Simulation summary

[r2SCAN+U] FeAgK2F6 (space group #225): mean atomic volume = 15.8 Å³ per atom
[r2SCAN] Ga3Ag2Mg4 (space group #12): mean atomic volume = 18.2 Å³ per atom
[r2SCAN] AgScGe (space group #62): solar absorptance α_s (opaque) = 47 %, T_vis of a 10 nm film = 20 %, hyperbolic window width = 0.00 eV, absorptive part ε_2 of the interband dielectric function averaged from 800 to 2500 nm = 21
[r2SCAN] YCa (space group #129): distance between nearest yttrium atoms = 3.48 angstrom, shortest Ca–Y distance = 3.79 angstrom
[r2SCAN] Rh4ScLa2Ge3 (space group #115): shear modulus = 41.7 GPa, elastic modulus = 113 GPa, ν = 0.36, density = 8.28 g/cm³, bulk modulus B = 130 GPa, A_U = 0.18
[r2SCAN] VYSr2O6 (space group #12): principal component of the electric field gradient at the vanadium site = 0.41 ×10²¹ V/m², V-site field-gradient asymmetry parameter = 0.33, abs(C_Q) for V = 0.520 MHz, maximum vanadium nuclear quadrupole resonance (NQR) frequency = 0.110 MHz
[r2SCAN+rVV10] PuScTl2S4 (space group #10): valence-band hole effective mass at an angle of 2° to a = 11 m₀, m*_h,b = 23 m₀
[r2SCAN] BaPdO3 (space group C2/m): shear modulus = 27.7 GPa, elastic modulus = 74.8 GPa, ν = 0.35, density = 6.49 g/cm³, bulk modulus B = 78.4 GPa, A_U = 6.0
[r2SCAN] CuPtRhMg3Y3 (space group #174): reflectivity at 450 nm = 54 %, reflectivity at 550 nm = 59 %, reflectivity at 633 nm = 61 %, reflectivity at 650 nm = 61 %
[r2SCAN+rVV10] Y7BCl12 (space group R-3): average Bader volume of Y = 15.6 Å3, average Bader volume of B = 24.9 Å3, average Bader volume of Cl = 30.6 Å3
[r2SCAN+U] monoclinic ferric phosphate (space group #14): mean Bader effective charge Q_B of Fe = 2.02 e, mean Bader effective charge Q_B of P = 3.91 e, mean Bader effective charge Q_B of O = -1.48 e
[r2SCAN+rVV10] TlGe3Br7 (space group #12): energy above the ground-state hull = 79 meV atom⁻¹, cohesion energy = 2.83 eV atom⁻¹, density = 5.19 g/cm³, SOC-corrected formation energy = -0.549 eV atom⁻¹